We ran CCSD(T)//PBE0-D3(BJ) on the gas-phase reaction BH2F → BF + H2 (remark: not checked against measurements) and found that its reaction enthalpy at 298 K is 197.3 kJ/mol.
When the homogeneous gas-phase silylation step HfI4 + SiH4 → Hf(SiH3)I3 + HI is calculated with CCSD(T)//ωB97X-D3(BJ) (remark: not checked against measurements), the reaction enthalpy at 298 K is 191.7 kJ/mol.
When the gas-phase reaction BMe2(NHMe) → BHMe2 + HN=CH2 is calculated with ωB97M-V//PBE0-D3(BJ) (remark: not checked against measurements), the reaction enthalpy at 298 K is 245.2 kJ/mol, the Gibbs energy of reaction at 298 K and 1 bar is 195 kJ/mol, the Gibbs energy of reaction at 500 K and 1 bar is 160 kJ/mol and the Gibbs energy of reaction at 700 K and 1 bar is 126 kJ/mol.
We ran ωB97M-V//ωB97X-D3(BJ) on TiI4 + SiCl3 → TiI3 + SiCl3I (abstraction, gas phase) (remark: this method missed its lab check on transition metals' reaction enthalpies) and found that its reaction enthalpy at 298 K is -112.5 kJ/mol, its Gibbs energy of reaction at 100 °C and 1 bar is -118.3 kJ/mol, its Gibbs energy of reaction at 200 °C and 1 bar is -120.2 kJ/mol, its Gibbs energy of reaction at 300 °C and 1 bar is -122.3 kJ/mol and its Gibbs energy of reaction at 400 °C and 1 bar is -124.4 kJ/mol.
We ran PBE0-D3(BJ)//ωB97X-D3(BJ) (ωB97X-V for some structures) on the gas-phase oxidative addition MoCp(CO)(NO) + CH3OH → MoH(CH3O)Cp(CO)(NO) (remark: the same calculation in ωB97M-V missed its lab check on transition metals' reaction enthalpies) and found that its reaction enthalpy at 298 K is -81.8 kJ/mol.
We ran PBE0-D3(BJ) on the gas-phase reaction BiH2(OMe) → BiH + MeOH (remark: not checked against measurements; spin-orbit coupling is treated only roughly) and found that its reaction enthalpy at 298 K is 2.0 kJ/mol and its reaction entropy at 298 K and 1 bar is 135 J/(mol K).
We ran r2SCAN-D4//PBE0-D3(BJ) on the gas-phase reaction InH2Et → InH + C2H6 (remark: not checked against measurements) and found that its reaction enthalpy at 298 K is -23.2 kJ/mol.
When the gas-phase reaction Al(CH3CH(CH3)O)(N(CH3)2)2 → Al(CH3CH(CH2)O)(N(CH3)2) + HN(CH3)2 is calculated with PBE0-D3(BJ) (remark: not checked against measurements), the reaction enthalpy at 298 K is 168.8 kJ/mol and the reaction entropy at 298 K and 1 bar is 161 J/(mol K).
When the gas-phase reaction Hf(N(CH3)2)3Cp → Hf(N(CH3)2)2Cp + N(CH3)2 is calculated with r2SCAN-D4//PBE0-D3(BJ) (remark: not checked against measurements), the reaction enthalpy at 298 K is 348.9 kJ/mol.
When the gas-phase reaction HfCp2Cl2 + cyclo[OSiH2OSiH2OSiH2] → Hf(OSiH2OSiH2OSiH2Cl)Cp2Cl (second reactant: a molecular model of a siloxane ring of three Si; surface modeled: silica) is calculated with r2SCAN-D4//ωB97X-D3(BJ) (remark: not checked against measurements), the reaction enthalpy at 298 K is -8.5 kJ/mol.
We ran PW6B95-D3(BJ)//ωB97X-D3(BJ) on the gas-phase formation of WO(CH3O)Cl3 and HCl from WOCl4 and CH3OH by protonolysis (remark: the same calculation in ωB97M-V missed its lab check on transition metals' reaction enthalpies) and found that its reaction enthalpy at 298 K is -30.8 kJ/mol.
We ran ωB97M(2)//PBE0-D3(BJ) on the gas-phase reaction Zr(NMe2)4 + HF → ZrF(NMe2)3 + HNMe2 (remark: not checked against measurements) and found that its reaction enthalpy at 298 K is -120.1 kJ/mol.
When the gas-phase reaction Al(CH2CHCH2)(C2H5)2 → Al(CH2CHCH2)(C2H5) + C2H5 is calculated with r2SCAN-D4//PBE0-D3(BJ) (remark: not checked against measurements), the reaction enthalpy at 298 K is 272.3 kJ/mol.
We ran PW6B95-D3(BJ)//ωB97X-D3(BJ) on the bimolecular oxidative-addition reaction between Ru(CO)3(g) and HI(g) producing RuHI(CO)3(g) (remark: the same calculation in ωB97M-V missed its lab check on transition metals' reaction enthalpies) and found that its reaction enthalpy at 298 K is -233.4 kJ/mol.
We ran ωB97M(2)//PBE0-D3(BJ) on the gas-phase reaction Rh(iPr-amd)(CO)2 + H2 → RhH(CO)2 + HiPr-amd (iPr-amd: N,N'-diisopropylacetamidinato) (remark: not checked against measurements) and found that its reaction enthalpy at 298 K is 156.8 kJ/mol.
When the gas-phase reaction Nb(NEt2)5 + H2O → Nb(NEt2)4(OH) + HNEt2 is calculated with ωB97M-V//PBE0-D3(BJ) (remark: not checked against measurements), the reaction enthalpy at 298 K is -60.0 kJ/mol, the Gibbs energy of reaction at 298 K and 1 bar is -79 kJ/mol, the Gibbs energy of reaction at 500 K and 1 bar is -92 kJ/mol and the Gibbs energy of reaction at 700 K and 1 bar is -104 kJ/mol.